Simulation summary

Compound; Symmetry; System; Functional; Surface formation energy [J/m2]
Gd-Cu-Cd compound Gd2Cu2Cd; P4/mbm, #127; (110) face, a half-occupied layer of Cd termination above Gd; r²SCAN; 1.2